First-principles data

Q: What does DFT (PBEsol) give for ZnO [P63mc] (wurtzite structure, in shear on (11-22) along [11-2-3], other stresses relaxed) (remark: not checked against measurements)?
A: The engineering shear strain at the peak stress is 16.4 %.

Task: estimate the harmonic transition-state theory on r2SCAN+rVV10//rev-vdW-DF2 result for the reaction Ru(PF<sub>3</sub>)<sub>2</sub>* → Ru(PF<sub>3</sub>)* + PF<sub>3</sub>* on Ru/Si-terminated CsCl-type RuSi(110) (remark: the same calculation in rev-vdW-DF2 missed its lab check on barriers; an earlier saddle may be higher).
Answer: log10 of the forward rate constant in s⁻¹ (200 °C) -2.7, log10 of the forward rate constant in s⁻¹ (300 °C) 0.0, log10 of the forward rate constant in s⁻¹ (400 °C) 1.9 and log10 of the backward rate constant in s⁻¹ (300 °C, per site at unit coverages) 2.8

Task: estimate the TASK result for NiSi [Pmmn] (with the a axis shorter than b) (remark: not checked against measurements).
Answer: Fermi surface area summed over both spins 21.9 Å⁻², mean Fermi velocity 7.48 ×10⁵ m/s and density of states at the Fermi level 0.233 states/(eV atom)

Q: What does r2SCAN meta-GGA give for the point defect Cl<sub>O</sub> in zircon-type ZrSiO<sub>4</sub>?
A: The Bader charge of the Cl atom (defect charge +1) is -0.75 e and the Bader charge of the Cl atom (defect charge -1) is -0.64 e.

Q: What does CCSD(T)//ωB97X-D3(BJ) give for the gas-phase dissociative electron attachment e⁻ + B(OH)3 → B(OH)2⁻ + OH (remark: not checked against measurements)?
A: The thermochemical threshold energy at 0 K is 5.74 eV.

Q: What does DFT (PBEsol) give for perovskite-structured CaSnO<sub>3</sub> (cell and ions fully relaxed at 0 GPa, Pnma) (remark: not checked against measurements)?
A: The lowest zone-center optical phonon (20-atom cell, no LO-TO splitting) is 94 cm-1 and the highest zone-center optical phonon (20-atom cell, no LO-TO splitting) is 691 cm-1.

Q: What does CCSD(T)//ωB97X-D3(BJ) give for the Be⁺ + Cl⁻ ion-pair channel in gas-phase electron–BeCl collisions (remark: not checked against measurements)?
A: The thermochemical threshold energy at 0 K is 9.61 eV.

Q: What does r2SCAN with a full core hole give for an O atom (neighbours Ga at 1.88 Å (which has 4 O), In at 1.99 Å (4 O), Zn at 2.01 Å (4 O)) in a-InGaZnO<sub>4</sub> at a low density of 5.24 g/cm³ (quenched structure 3, no defects, broadening of 1 eV, energy axis shifted so the ZnO peak matches experiment) (remark: not checked against measurements; a learned potential made the glass)?
A: The peak cross-section of the O K-edge absorption (1st of 3 peaks) is 0.38 Mb, the peak cross-section of the O K-edge absorption (2nd of 3 peaks) is 1.05 Mb and the peak cross-section of the O K-edge absorption (3rd of 3 peaks) is 0.49 Mb.

Task: estimate the ωB97M-V//PBE0-D3(BJ) result for the gas-phase reaction [Li(NEtMe)]2 → 2 Li(NEtMe) (remark: not checked against measurements).
Answer: dissociation enthalpy at 298 K 223.4 kJ/mol, Gibbs energy of reaction at 298 K and 1 bar 169 kJ/mol, Gibbs energy of reaction at 500 K and 1 bar 129 kJ/mol and Gibbs energy of reaction at 700 K and 1 bar 90 kJ/mol

Q: What does r2SCAN+rVV10 give for the reaction Ti(HCOO)* + HCOOH(g) → Ti(HCOO)2* + H* (on O) at a top Ti atom (originally bonded to 5 O) on bare anatase TiO2(101) (1.55 nm² cell) (remark: not checked against measurements; a state may be metastable)?
A: The reaction energy of the ligand's uptake is -1.03 eV.

Q: What does ωB97M-V//ωB97X-D3(BJ) give for the gas-phase dissociative ionization e⁻ + WFCl2 → WCl2⁺ + F + 2 e⁻ (remark: not checked against measurements)?
A: The thermochemical threshold energy at 0 K is 13.79 eV.

Task: estimate the RPBE//rev-vdW-DF2 result for Br loss from MoBr<sub>2</sub>* to give MoBr* and Br* on the Si-terminated (112) facet of tetragonal-phase MoSi<sub>2</sub> already carrying 12.1 O adatoms per nm² (cell cross-section 1.24 nm^2) (remark: the surface itself rearranges; a bond is so stretched that an adsorbate may be little more than its pieces; the layer has a lower arrangement that the search missed; the saddle has no imaginary mode on a rigid slab; may include a further rebuilding of the surface).
Answer: activation barrier from the adsorbed reactant 0.90 eV

Task: estimate the r2SCAN meta-GGA result for TiSi2 [Fddd] (C54 structure, axes b < a < c, in shear on (011) along [01-1], other stresses relaxed) (remark: not checked against measurements; approximate; only a few wavevectors were tested).
Answer: true stress at the first instability (by a soft phonon) 20.8 GPa and engineering shear strain at the first instability 19.0 %

Q: What does HSE06 + transition-state theory with r2SCAN prefactors give for an O vacancy in amorphous In-Ga-Zn oxide (In:Ga:Zn = 10:1:1) (177-atom sample no. 6) (remark: a learned potential made the glass; not checked against measurements; corrected for the glass's own relaxation)?
A: The activation energy of the defect's diffusivity (charge +2, 100 to 400 °C) is 1.05 eV and the log10 of the diffusivity's Arrhenius prefactor in cm²/s (charge +2, 100 to 400 °C) is -0.6.

Task: estimate the r2SCAN meta-GGA result for As on Si's site next to Ge on Si's site in alpha-quartz SiO2 [P3221] (charge +1, atom: As with 4 O at 1.68 Å, part of the defect).
Answer: Bader charge of As (ground state) 2.83 e

Task: estimate the LAK on r2SCAN geometries result for a metal with a share of the trapped electrons at an O vacancy (charge 0) in amorphous In-Ga oxide (In:Ga = 1:1) (remark: such values missed their lab check; a learned potential made the glass; some sites may ionize in a larger cell; some sites aren't minima in HSE06; some sites include a lasting rearrangement of the glass).
Answer: size of the quadrupole coupling C_Q of ⁷¹Ga (mean over 14 sites where that is Ga) 21.1 MHz, size of the quadrupole coupling C_Q of ⁷¹Ga (lowest of 14 sites where that is Ga) 12.8 MHz, size of the quadrupole coupling C_Q of ⁷¹Ga (highest of 14 sites where that is Ga) 40.0 MHz, scatter (1σ) of the size of the quadrupole coupling C_Q of ⁷¹Ga (over 14 sites where that is Ga) 6.6 MHz, size of the quadrupole coupling C_Q of ⁷¹Ga (mean over the 11 sites where it's bonded to 3 O) 22.2 MHz and size of the quadrupole coupling C_Q of ⁷¹Ga (mean over the 3 sites where it's bonded to 4 O) 17.4 MHz

Q: What does r2SCAN with HSE06 band edges give for the point defect As<sub>Ga</sub> in beta-Ga<sub>2</sub>O<sub>3</sub> [No. 12] (at the 4i position with 6 O nearest neighbours, average bond length 2.00 Å, with elemental reservoirs) (remark: not checked against measurements)?
A: The formation energy with Fermi level in mid gap is 2.29 eV and the most stable charge with Fermi level in mid gap is 2 e.

Q: What does PBE0-D3(BJ)//ωB97X-D3(BJ) give for the dipolar dissociation (DD) channel e⁻ + CHF<sub>2</sub>CF<sub>2</sub> → F⁻ + [C<sub>2</sub>HF<sub>3</sub>]⁺ + e⁻ (gas phase) (parent molecule: 1,1,2,2-tetrafluoroethyl radical) (remark: not checked against measurements)?
A: The thermochemical threshold energy at 0 K is 9.15 eV.

Task: estimate the r2SCAN meta-GGA result for the Cu(111)/bcc Ta(110) CSL heterointerface containing Pt (substituting on the most compressed Cu site, one solute atom per 0.78 nm², matched at 14:10 surface cells, rotated by 10.2°, Ta strained by 3.1% and -2.7%) (remark: not checked against measurements; an idealized interface, with no sites tried inside the Ta).
Answer: segregation energy from a substitutional site in bulk Cu (negative if bound) 0.11 eV

Task: estimate the scalar-relativistic CCSD(T) result for an isolated neutral Ne–Cd atom pair (lowest-energy electronic solution found, head-on encounter, energy as E<sub>CM</sub>) (remark: not checked against measurements).
Answer: distance of closest approach (at 1 eV) 2.136 Å, distance of closest approach (at 3 eV) 1.807 Å, distance of closest approach (at 10 eV) 1.495 Å, distance of closest approach (at 30 eV) 1.241 Å, distance of closest approach (at 100 eV) 0.965 Å and distance of closest approach (at 300 eV) 0.714 Å

Q: What does r2SCAN meta-GGA give for the Al<sub>Zr</sub>–F<sub>O</sub> center in HfZrO<sub>4</sub> [No. 7] (polar orthorhombic phase, Hf and Zr in alternate (001) planes, charge 0, on the O site with 2 Zr at 2.04 to 2.16 Å and 1 Hf at 2.13 Å, atom: Hf with 6 O at 2.01 to 2.19 Å and 1 F at 2.39 Å, 2.4 Å from the defect)?
A: The Bader charge of Hf (ground state) is 2.66 e and the change in the Bader charge of Hf (from the perfect crystal) is 0.00 e.

Task: estimate the DFT (PBEsol) result for polar orthorhombic (Pca21) ZrO2 with Gd on 6.25% of the cation sites and Ta on 6.25% of the cation sites (stress-free, one quasi-random Zr28Gd2Ta2O64 cell, uniform polarization reversal through the tetragonal structure) (remark: not checked against measurements).
Answer: energy of the reversed state relative to the start, with the dopants left in place -4.0 meV per formula unit and spontaneous polarization (half the charge switched along c) 53.5 μC/cm²

Task: estimate the LAK + defect scattering theory result for oxygen displaced off-center from the ruthenium lattice site in Ru [No. 194] (remark: another form has nearly the same energy).
Answer: residual resistivity in the dilute limit (averaged over directions) 7.87 μΩ cm per at.%

Task: estimate the r2SCAN on r2SCAN+rVV10 geometries result for a Pca2_1 HfO<sub>2</sub> (001) slab in vacuum (6 cation layers) (polar axis c, 1×2 cell, with 2 × (OH⁻ added on the positive face and H⁺ added on the negative face), doped with 1 Y for Hf and 1 interstitial H per 52 Å² cell, dopants in the outermost cation layer at the polarization's negative face) (remark: the same calculation in r2SCAN+rVV10 missed its lab check; includes a lasting rearrangement of the host with the dopants in the middle).
Answer: segregation energy from the film's middle (negative if favorable) -1.698 eV per Y

Q: What does r2SCAN meta-GGA give for Ni on Si's site in 3C-SiC [F-43m] (net spin 2 μB at charge 0 and 3 μB at charge -1) (remark: such values missed their lab check)?
A: The relaxation energy (charge 0, from the geometry of charge -1) is 0.24 eV, the Huang Rhys factor (charge 0, from the geometry of charge -1) is 3.6, the effective phonon energy (charge 0, along the 0/-1 configuration coordinate) is 53 meV, the relaxation energy (charge -1, from the geometry of charge 0) is 0.26 eV, the Huang Rhys factor (charge -1, from the geometry of charge 0) is 3.8 and the effective phonon energy (charge -1, along the 0/-1 configuration coordinate) is 57 meV.

Task: estimate the HSE06 on r2SCAN geometries result for an O atom (bonded to 3 In and 1 Ga; 3.05 Å from the defect) at an O vacancy holding one H (charge -1; as H on metal; the missing O was bonded to 1 In, 1 Ga and 2 Zn; nearest metals In at 1.8 Å, Zn at 2.0 Å, Zn at 2.3 Å, Ga at 2.7 Å and Ga at 3.5 Å) in amorphous mixed oxide of indium, gallium and zinc in the atomic proportions 2:1:1 (remark: such values missed their lab check; a learned potential made the glass; it may ionize in a larger cell; metals trap two of the electrons, and in HSE06 such forms are almost never as stable as charge +1).
Answer: quadrupole coupling C_Q of ¹⁷O -3.02 MHz

Q: What does rev-vdW-DF2 give for (CH<sub>3</sub>)<sub>3</sub>CN-covered Si-terminated TaSi<sub>2</sub>(10-12) (cell cross-section 2.04 nm^2) (remark: lies above a mixture of thinner and denser layers in rev-vdW-DF2)?
A: The work function (3.4 per nm²) is 3.47 eV and the mean Bader charge per adsorbate (3.4 per nm²) is -1.35 e.

Task: estimate the rev-vdW-DF2 result for the ALD surface step CH<sub>3</sub>OH* + Cl* → CH<sub>3</sub>O* + HCl* on Rh(111) with 6.0 nm⁻² of preadsorbed Cl (cell cross-section 1.01 nm^2) (remark: this method missed its lab check on clean surfaces' barriers).
Answer: activation barrier from the separately adsorbed reactants 1.63 eV and reverse activation barrier from the separately adsorbed products 0.52 eV

Task: estimate the r2SCAN+rVV10 result for the reaction O-H* + SiMe3(NMe2) → O-SiMe3* + HNMe2 (SiMe3(NMe2) = (dimethylamino)trimethylsilane) on silicon (100)-(2×1) surface in which every dimer carries one OH group and one hydrogen atom (OH always on the same side of the row) (simulation cell cross-section 1.18 nm²) (remark: this method missed its lab check on barriers).
Answer: activation barrier (from the adsorbed state) 0.54 eV and transition-state energy (relative to the separated reactants) -0.28 eV

Q: What does ωB97M-V/SMD//B3LYP-D4 with no outer waters give for aqueous-phase C<sub>4</sub>H<sub>3</sub>O<sub>4</sub>⁻ (singlet, protonated at carboxyl O; ligand, in any protonation state: maleate)?
A: The intrinsic atomic orbital charge on the most negative donor atom is -0.76 e and the intrinsic atomic orbital charge on the most positive H is 0.428 e.

Task: estimate the transition-state theory on rev-vdW-DF2//r2SCAN+rVV10 result for the reaction Ta(NMe2)5 → C10H29N5Ta* + H* (by C-H scission; Ta(NMe2)5 = pentakis(dimethylamido)tantalum) on Co (0001), bare (supercell area 0.84 nm², p<sub>gas</sub> = 10 Pa) (remark: this method missed its lab check on sticking probabilities; assumes that the H is carried off; crowded by its periodic images).
Answer: log10 of the net rate per site in s⁻¹, ignoring competing reactions (150 °C) 4.1, log10 of the net rate per site in s⁻¹, ignoring competing reactions (250 °C) 4.1, log10 of the net rate per site in s⁻¹, ignoring competing reactions (350 °C) 3.9 and log10 of the net rate per site in s⁻¹, ignoring competing reactions (450 °C) 3.5

Q: What does r2SCAN+rVV10//rev-vdW-DF2 give for the reaction 7 CoSi2(s) + Co(CO)4(g) → 8 CoSi(s) + 2 SiO2(s) + 4 SiC(s) (remark: this method missed its lab check, putting depositions too far uphill)?
A: The electronic reaction energy is -15.42 eV, the reaction free energy with each gas at 1 bar (200 °C) is -13.38 eV, the reaction free energy with each gas at 1 bar (300 °C) is -12.98 eV and the reaction free energy with each gas at 1 bar (400 °C) is -12.57 eV.